First-principles data

Mg6 S5 Se1 (P$\bar{6}$2m, no. 189) by PET-OMAD-S (machine-learned potential) → v$_{t}$ (polycrystal) 3.712 km s⁻¹, elastic Debye temperature θ$_{D}$ 469.1 K
Ba4 Se1 Te3 (Cmmm, no. 65) by DFT (PBEsol) → v$_{t}$ (polycrystal) 1.900 km s⁻¹, elastic Debye temperature θ$_{D}$ 183.8 K
ZnScGaSeS2Te (P1) by MACE-MPA-0+D3(BJ) (machine-learned potential) → v$_{t}$ (polycrystal) 1.759 km s⁻¹, elastic Debye temperature θ$_{D}$ 200.3 K
Co2 Ni3 Pt1 Sc6 (I4mm, no. 107) by r2SCAN meta-GGA (remark: doubtful) → v$_{t}$ (polycrystal) 2.982 km s⁻¹, elastic Debye temperature θ$_{D}$ 392.8 K
Ba1 Ca3 Sr1 Te5 (Cm, no. 8) by MACE-MPA-0 (machine-learned potential) → v$_{t}$ (polycrystal) 2.196 km s⁻¹, elastic Debye temperature θ$_{D}$ 219.1 K
Co2 Cu2 La1 Ni1 (Cccm, no. 66) by PET-OMat-S (machine-learned potential) → v$_{t}$ (polycrystal) 2.412 km s⁻¹, elastic Debye temperature θ$_{D}$ 327.2 K
Al4PAs3 (P-4m2) by DFT (PBEsol) → v$_{t}$ (polycrystal) 3.477 km s⁻¹, elastic Debye temperature θ$_{D}$ 409.8 K
Tl2ZrCl4IBr (Cm) by DFT (PBEsol) → v$_{t}$ (polycrystal) 0.849 km s⁻¹, elastic Debye temperature θ$_{D}$ 90.90 K
Be1 Mg2 S4 Zn1 (P$\bar{4}$2m, no. 111) by DFT (PBEsol) → v$_{t}$ (polycrystal) 3.197 km s⁻¹, elastic Debye temperature θ$_{D}$ 397.3 K
As1 Bi2 Sb1 Y4 (Cmmm, no. 65) by PET-MAD-S 1.6 (machine-learned potential) → v$_{t}$ (polycrystal) 2.275 km s⁻¹, elastic Debye temperature θ$_{D}$ 243.9 K
Sc2 Sr1 Te4 (P2/m, no. 10) by GAM → v$_{t}$ (polycrystal) 1.965 km s⁻¹, elastic Debye temperature θ$_{D}$ 197.1 K
Mn2 Sn1 Te4 (Cmmm, no. 65) by DFT (PBEsol) (remark: not the ground state) → v$_{t}$ (polycrystal) 1.901 km s⁻¹, elastic Debye temperature θ$_{D}$ 213.5 K